Compound  Space group  Theory  Inverse screening length [Å⁻¹]
lutetium borate  P6_3/m  a fit to the RPA's screening (on r2SCAN's bands)  1.50